Calculated properties

Crystal	Space group	Case	Method	Remark	Formation energy per atom [eV per atom]
TiAl2BaO6	I-42m, no. 121	-	DFT (PBEsol)	-	-2.79
Mo5TaTi2	P4_2/mmc, no. 131	-	MACE-MPA-0 (machine-learned potential)	-	-0.12
Pd2RuLa3Mg3	P-62m, no. 189	-	HSE06 hybrid DFT	doubtful: it includes the strain energy of another functional's geometry	-0.57
D019 SnFe3	P6_3/mmc, no. 194	-	r2SCAN meta-GGA	-	0.05
Bi2CaGeO6	R3, no. 146	-	HSE06 hybrid DFT	doubtful: it includes the strain energy of another functional's geometry	-1.70
InSn2AgTe4	Imma, no. 74	Imma ordered phase, 62% dissimilar pairs	r2SCAN meta-GGA	-	-0.23
SnMgH6	R-3, no. 148	-	DFT-LDA	doubtful: it includes the strain energy of another functional's geometry	0.08
CuRuMo	I4mm, no. 107	-	AM05	-	0.18
Sn2NbTa3Se12	P1, no. 1	-	r2SCAN meta-GGA	doubtful: it includes the strain energy of another functional's geometry	-0.62
CoPt2AuGe2	P-6m2, no. 187	-	MS1	doubtful: it includes the strain energy of another functional's geometry	0.03
Ag3Sn4	P-3m1	-	LAK	doubtful: it includes the strain energy of another functional's geometry	0.34
Co3Mn2Ge	P-3m1, no. 164	-	MACE-MPA-0 (machine-learned potential)	-	-0.19